Calculated properties

compound; symmetry; case; theory; remark; result
gaseous GaCl(NMe2); -; name: chloro(dimethylamido)gallium; binary-encounter-Bethe (BEB) theory on G0W0 levels//ωB97X-D3(BJ); not checked against measurements; "total ionization cross section at an incident electron energy of 10 eV 0.315 Å²; total ionization cross section at an incident electron energy of 12 eV 0.918 Å²; total ionization cross section at an incident electron energy of 15 eV 2.64 Å²; total ionization cross section at an incident electron energy of 20 eV 6.03 Å²; total ionization cross section at an incident electron energy of 30 eV 10.7 Å²; total ionization cross section at an incident electron energy of 50 eV 14.3 Å²"
a single Sb adatom at a B step (with a triangular microfacet) of Ru(0001); -; -; transition-state theory on PBEsol; the same calculation in r2SCAN+rVV10 missed its lab check on barriers; "intralayer hop rate per path on the terrace, 25 °C 2.3e+08 s⁻¹; intralayer hop rate per path on the terrace, 100 °C 1.4e+09 s⁻¹; intralayer hop rate per path on the terrace, 250 °C 1.1e+10 s⁻¹; intralayer hop rate per path on the terrace, 400 °C 3.4e+10 s⁻¹"
the gas-phase dissociative ionization e⁻ + Mg(EtCp)(OH) → Mg(EtCp) + OH⁺ + 2 e⁻; -; -; r2SCAN-D4//ωB97X-D3(BJ); not checked against measurements; thermochemical threshold at 0 K 17.49 eV
thermal ALD of Ni on Ni(111) using NiCp(NO) followed by CH3CH(CH3)OH; -; doses: 10 Pa for 2 s then 100 Pa for 10 s, with 5 s purges; a mean-field microkinetic model on optB88-vdW//rev-vdW-DF2 (worse than guessing on published processes); "this model missed its lab check; the model has no sink for the precursor's carbon, so any that stays limits growth; no growth of Ni, with solid C favoured; that may be false, as this functional puts deposition too far uphill"; "net Ni gain per ALD cycle at a substrate temperature of 100 °C 0.00 atoms/nm²; net Ni gain per ALD cycle at a substrate temperature of 200 °C 0.00 atoms/nm²; net Ni gain per ALD cycle at a substrate temperature of 300 °C 0.00 atoms/nm²; net Ni gain per ALD cycle at a substrate temperature of 400 °C 0.00 atoms/nm²"
RuSi; Pm-3m; Cr migration by the vacancy mechanism, on Ru's site, paired with a vacancy of Ru; r²SCAN; "not checked against measurements; may not be converged with the cell's size"; impurity–vacancy binding energy (positive if attractive) -0.21 eV
Cl_Se in freestanding 1L WSe2 (2H phase, biaxial strain ε = −2%); -; -; r2SCAN+rVV10; not checked against measurements; neutral defect formation energy referenced to Cl2 gas and solid Se 1.04 eV
amorphous In-Ga-Zn oxide (In:Ga:Zn = 3:1:1); -; In atom (bonded to 6 O at 2.07 to 2.32 Å), defect-free, quenched sample 7; HSE06 on r2SCAN geometries; "such values missed their lab check, which had only other elements; a learned potential made the glass"; quadrupole coupling constant C_Q of ¹¹⁵In -206 MHz
missing Si atom close to the HfSiO4/Si(001) heterointerface; -; 3.1 Å into the Si from interface 1, the upper (001) face of Si against HfSiO4; HISS; "one site in one model; shallow levels aren't counted; includes a wider rearrangement of the stack; the defect moves or rebonds away from this site"; stable charge state throughout the Si band gap 0.00 e
amorphous Ga2O3; -; "O atom (bonded to 3 Ga; 2.97 Å from the defect) at an O vacancy (charge +2; the missing O was bonded to 3 Ga; nearest metals Ga at 2.0 Å, Ga at 2.2 Å, Ga at 2.6 Å, Ga at 3.1 Å and Ga at 3.4 Å)"; r²SCAN; "not checked against measurements; a learned potential made the glass; without the cell's charged background, about 0.2 eV higher per unit of positive charge; with the core hole its sign may differ"; "initial-state ΔBE(O 1s) vs. the O mean in the defect-free film 0.11 eV; O 1s binding energy shift in the initial-state approximation, relative to the same atom without the defect 0.04 eV"
hydroxylated m-HfO2(001) at a bridging OH coverage of 7.6 nm⁻²; -; "surface Hf atom (bonded to 6 O, and to F of the adsorbate; 1.2 Å below the adsorbate-free surface's top heavy atom) beside intact adsorbed hexafluoroacetylacetone (enol), coverage 0.95 per nm²"; PBEsol ΔSCF on r2SCAN+rVV10 geometries; "its lab check passed, but had no case like this; its calibration, in a metal, may not carry over; at best metastable, as a reacted form is lower; less sure for a transition metal in a compound"; EB(Hf 4f7/2) (adsorbate-free surface E_vac = 0, calibrated to one experimental line) 21.49 eV
cleavage of the Si–N bond by aqueous OH⁻ in the SiF3-N(CH3)SiH3 cluster model of SiCN; -; 3 further explicit waters, etchant at 1 mol/L, associative path; PBE0-D3(BJ)/SMD//B3LYP-D4; this method missed its lab check; ΔG of the product complex vs. separated reactants (25 °C) -91.2 kJ mol⁻¹
alpha-gallium nitride; -; Zn(Ga)–Li(Ga), net spin 1 μB at charge 0 and 2 μB at charge -1, in a metastable form at charge -1; DD-r2SCAN; such values missed their lab check; "energy released on relaxing charge state 0 from the equilibrium geometry of charge state -1 to its own 1.02 eV; mean number of phonons emitted (Huang–Rhys factor) on relaxing in charge state 0 from the charge -1 geometry 35; ħω_eff, charge state q = 0, along the 0/-1 configuration coordinate 26 meV; ħω_eff, charge state q = -1, along the 0/-1 configuration coordinate 29 meV; emission FWHM at 0 K for hole capture in charge state -1 0.44 eV"